{"formula": "Ag2CuSnS4 (silver copper tin sulfide)", "sg": "I-42m", "xc": "LDA", "theoretical band gap [eV]": 0.0}
{"formula": "C2H6N10S2", "sg": "P-1", "case": "at 3 GPa", "xc": "HSE06+D3(BJ)", "remark": "without LO-TO splitting", "highest phonon wavenumber at q = 0 (without LO–TO splitting) [cm-1]": 3194}
{"formula": "Co-Al compound Co3Al4", "sg": "I4/mmm", "case": "-0.75% biaxial strain in the (001) plane", "xc": "PBEsol", "(001) out-of-plane strain [%]": 0.910}
{"formula": "AuCl3", "sg": "P21/c", "case": "+3% shear strain between [001] and [010]", "xc": "r2SCAN+D3(BJ)", "nearest-neighbor distance averaged over all atoms [angstrom]": 2.283, "shortest Au–X distance (X in the first shell) [angstrom]": 2.256, "largest Au–ligand distance in the first coordination shell [angstrom]": 2.357}